{"compound": "reaction Pt(CH3)2(cod)* → Pt(CH3)(cod)* + CH3* on Si-terminated PtSi(011) (axes b < a < c)", "system": "cod: 1,5-cyclooctadiene", "method": "RPBE//rev-vdW-DF2", "remark": "this method puts whole depositions too far uphill", "reaction energy (each species adsorbed separately) [eV]": -1.61}